Simulation summary

| Formula | Functional | Electron MFP at room temperature [nm] |
|---|---|---|
| NaCl-type scandium phosphide | DFT (PBEsol) | 30.55 |